Calculations on lanthanum oxyselenide (La2O2Se) in I4/mmm, tetragonal (-0.5% (001) biaxial strain) with DFT (r2SCAN) yield a cell parameter a of 4.000 angstrom, a c lattice constant of 12.80 angstrom, a theoretical density of 6.304 g cm⁻³, a mean nearest-neighbour distance of 2.574 angstrom, a shortest bond length from Se to its first coordination sphere of 3.435 angstrom and a longest Se–neighbour distance in the first coordination sphere of 4.451 angstrom.
With DFT (r2SCAN), we obtain for PdNiAuIn in P-1 a cell parameter a of 3.787 angstrom, a cell parameter along the b axis of 4.009 angstrom, a c lattice constant of 4.097 angstrom, a theoretical density of 12.73 g cm⁻³, a mean nearest-neighbour distance of 2.757 angstrom and an average distance from Au to its 12 nearest neighbors of 2.804 angstrom.
With DFT (r2SCAN), we obtain for CdAg2GeSe3Te in Cm, monoclinic a cell parameter a of 8.575 angstrom, a cell parameter along the b axis of 8.417 angstrom, a c lattice constant of 7.448 angstrom, a theoretical density of 5.720 g cm⁻³, a mean nearest-neighbour distance of 2.514 angstrom and a conventional unit-cell parameter β of 124.3 deg.
Calculations on ScSbSe3 in P2_1/m, monoclinic with r2SCAN+D3(BJ) yield a cell parameter a of 6.996 angstrom, a cell parameter along the b axis of 3.885 angstrom, a c lattice constant of 9.637 angstrom, a theoretical density of 5.117 g cm⁻³, a mean nearest-neighbour distance of 2.674 angstrom and a conventional unit-cell parameter β of 90.02 deg.
Calculations on GaIn4As3Sb2 in R3m, rhombohedral with DFT (r2SCAN) yield a cell parameter a of 4.391 angstrom, a c lattice constant of 53.95 angstrom, a theoretical density of 5.516 g cm⁻³, a mean nearest-neighbour distance of 2.654 angstrom, a shortest bond length from In to its first coordination sphere of 2.631 angstrom and a longest In–neighbour distance in the first coordination sphere of 2.828 angstrom.
Calculations on Zn3Ca2SrBa6 in Cmm2, orthorhombic (+3% (001) biaxial strain) with DFT (r2SCAN) yield a cell parameter a of 5.857 angstrom, a cell parameter along the b axis of 17.61 angstrom, a c lattice constant of 10.69 angstrom, a theoretical density of 3.576 g cm⁻³, a mean nearest-neighbour distance of 3.562 angstrom and a shortest bond length from Ca to its first coordination sphere of 3.244 angstrom.
With DFT (r2SCAN), we obtain for TaVCN in P31m, trigonal a cell parameter a of 5.103 angstrom, a c lattice constant of 5.673 angstrom, a theoretical density of 10.04 g cm⁻³ and a mean nearest-neighbour distance of 2.027 angstrom.
Calculations on CMo2 in P-3m1, trigonal with DFT (r2SCAN) yield a cell parameter a of 3.051 angstrom, a c lattice constant of 4.645 angstrom, a theoretical density of 9.042 g cm⁻³, a mean nearest-neighbour distance of 2.112 angstrom, a shortest bond length from Mo to its first coordination sphere of 2.112 angstrom and a longest Mo–neighbour distance in the first coordination sphere of 2.112 angstrom. In the lab, it shows a = 3.002, c = 4.729 Å (Mo2C type, pseudohexagonal) and a density of 9.06 g/cm³ (Mo2C type, hexagonal, x-ray).